| formula | symmetry | method | surface energy γ [J m-2] |
|---|---|---|---|
| Sr2MnZn2As2O2 (001) surface | I4/mmm, No. 139 | r2SCAN | 0.88 |
| Cu6Ge (0001) surface | R-3, No. 148 | r2SCAN | 1.28 |
| NbGe (110) surface | Pnma, No. 62 | r2SCAN | 0.87 |
| Nb3Rh (210) surface | Pm-3n, No. 223 | r2SCAN+rVV10 | 2.97 |